Simulation summary

PBE predicts that GaBAsSb (R3m, No. 160) has a density of states within about 0.2 eV of the Fermi level of 0.380 states/eV per atom and a mean Fermi velocity of 8.393 10⁵ m/s.
PBE+D3(BJ) predicts that ordered GaSe0.5S0.5 (P-6m2, No. 187) (remark: doubtful) has a density of 4.475 g/cm³ and a lattice constant c of 15.73 Å.
LAK gives TaAs (P63mc, No. 186) a density of states within about 0.2 eV of the Fermi level of 1.105 states/eV per atom and a mean Fermi velocity of 4.168 10⁵ m/s.
PBEsol predicts that Na3BS3 (C2/c) (+1.5% shear strain between [001] and [010]) (remark: without LO-TO splitting) has a highest zone-center phonon frequency of 797 cm⁻¹.
GW (G₀W₀@PBE) gives AlGa2PAs2 (P3m1, No. 156) (ε_biax = +1.5% in the (11-20) plane, all other strains zero) a calculated band gap of 1.3 eV.
PBE+D3(BJ) predicts that PtZrSe4 (P-3m1, No. 164) has a formation energy of -0.9 eV per atom.
PBE predicts that α-Cr2O3 (at a pressure of 7.5 GPa) has a change in volume of -3.309 %.
PBEsol predicts that CrPdO2 (C2/m, No. 12) (-1% biaxial strain parallel to (001)) has a volume of 11 Å³ per atom.